DFT results

## Ba3Al8SnTe16 (C2)
r²SCAN results
average volume per atom: 35.5 Å³/atom

## zincblende ruthenium monocarbide
r2SCAN+rVV10 results
average volume per atom: 11.6 Å³/atom

## rhombohedral Be₃Ti₄N₆ (R3m)
r²SCAN results
average volume per atom: 8.5 Å³/atom

## cubic TlNbWO₆ (F-43m)
r2SCAN+U results
average volume per atom: 13.5 Å³/atom

## NbTcN (P4/nmm)
r²SCAN results
average volume per atom: 12.0 Å³/atom

## trigonal Ge₂Te₃ (P-31m)
optB86b-vdW results
average volume per atom: 29.4 Å³/atom

## cubic perovskite SrTaO₃ (Pm-3m)
r²SCAN results
average volume per atom: 13.1 Å³/atom

## triclinic Sr₁₆Cu₈O₂₃ (P-1)
r2SCAN+U results
average volume per atom: 14.8 Å³/atom